HSE06 on r2SCAN+rVV10 geometries run on polar orthorhombic HfO2 (space group Pca2_1) with 3.12% of the cations replaced by Ba and 3.12% by Mo, fully relaxed, one Hf30BaMoO64 SQS, lowest unconstrained polarization switching pathway found for 32 f.u. finished: computed E_g (at the transition state) = 3.57 eV
HSE06 hybrid DFT run on HfZrO4 (HZO) (Pc), complex of lanthanum at the zirconium position and the oxygen vacancy (La_Zr–V_O), 1Hf+2Zr-coordinated O site (mean 2.11 Å), net spin polarization 1 μB in the 0 charge state and 0 μB in the -1 charge state (remark: the host also self-traps holes; such values missed their lab check) finished: spectral width of the emission at T = 0 K (h⁺ capture, initial q = -1) = 0.48 eV
binary-encounter-Bethe (BEB) theory on G0W0 levels//ωB97X-D3(BJ) run on gaseous CoOBr, name: bromooxocobalt (remark: not checked against measurements) finished: electron-impact ionisation rate coefficient for Maxwellian electrons at kT = 2 eV = 2.1e-16 m³/s, electron-impact ionisation rate coefficient for Maxwellian electrons at kT = 3 eV = 1.8e-15 m³/s, electron-impact ionisation rate coefficient for Maxwellian electrons at kT = 5 eV = 1.2e-14 m³/s, electron-impact ionisation rate coefficient for Maxwellian electrons at kT = 10 eV = 6.2e-14 m³/s
r2SCAN+rVV10 run on NbN(100) from a bare start, with 10.3 N per nm² substituted, each by 3 F, reaction N(surface) + 3 HF(g) → 3 F(surface) + NH3(g), lateral cell area of 0.78 nm² (remark: not checked against measurements; a rebuilt layer, which a real surface needn't reach; the slab may be too thin) finished: mean ΔE_rxn from zero up to this coverage = -2.84 eV, mean reaction energy between 7.7 nm⁻² and this coverage = -1.55 eV
HSE06 hybrid DFT run on Ti_ad on free-standing ML TiS3 (remark: depends on the cell's size; such values missed their lab check) finished: transition level ε(2+/1+) measured from the VBM = -0.07 eV, transition level ε(2+/1+) measured down from the CBM = 1.16 eV, vacuum-referenced (+2/+1) charge transition level = -5.84 eV
r2SCAN-D4//ωB97X-D3(BJ) run on the gas-phase oxidative addition Ir(EtCp)(CO) + SiH2Cl2 → Ir(SiH2Cl)(EtCp)Cl(CO) (remark: the same calculation in ωB97M-V missed its lab check on transition metals' reaction enthalpies; strong spin-orbit coupling is left out) finished: Δ_rH(298 K) = -214.2 kJ/mol
HSE06 ΔSCF on r2SCAN geometries run on zinc-blende cadmium telluride, fluorine at the tellurium position (F_Te), charge -1, atom: Cd with 1 Cd at 2.78 Å, 3 Te at 2.98 to 3.19 Å and 1 F at 3.16 Å, 2.1 Å from the defect (remark: such values missed their lab check, which had only other elements) finished: change in cadmium 3d binding energy from its perfect-crystal value = -0.65 eV
HISS run on oxygen in place of carbon close to where SiO2 meets the polar surfaces of the 4H polytype of SiC, C-terminated (000-1) 4H-SiC/SiO2 interface 2, site 6.2 Å from it on the 4H-SiC side, bonded to 4 Si (remark: one site in one model; the same calculation in HSE06 missed its lab check) finished: position of the +2/+1 charge transition level relative to the valence-band maximum of 4H-SiC = 2.39 eV, position of the +1/0 charge transition level relative to the valence-band maximum of 4H-SiC = 2.78 eV